Computed values

Compound, Symmetry, System, Method, Remark, Result
CNH6F, R3m, -, r²SCAN+D3(BJ), -, conduction-band effective mass 0.96 m₀
Pt₂P, P4/mmm, -, LDA, -, average DOS within approximately ±0.4 eV of the Fermi level 0.372 states/eV per atom
CrFe₃, Pm3̄m, -, WC, doubtful, magnetic moment per atom 0.48 μ_B/atom
La₂Zn₅Sn₃, P4̄m2, using the La₂Zn₅Ga₃ cell parameters, PBEsol, -, average DOS within approximately ±0.2 eV of the Fermi level 0.332 states/eV per atom
Sn4Ge4SeSTe6, P-1, -, r2SCAN, -, a 7.442 Å; cell parameter along the b axis 8.544 Å; c lattice constant 8.630 Å; density 6.051 g/cm^3; mean NN distance 2.880 Å
Ba₂SrNb₃O₉, Cmmm, -, vdW-DF-C09, -, average DOS within approximately ±0.4 eV of the Fermi level 0.243 states/eV per atom
Ni₄In₃Sn₃Sb₂, R3m, -, LDA, doubtful: it includes the strain energy of another functional's geometry, formation energy -0.20 eV atom⁻¹
TaRh, Pm3̄m, using the ScRh cell parameters, WC, -, R at 589 nm 32.35 %; refractive index at a wavelength of 589 nm 2.478; extinction coefficient κ (λ = 589 nm) 1.599; refractive index at a wavelength of 193 nm 1.038; extinction coefficient κ (λ = 193 nm) 2.723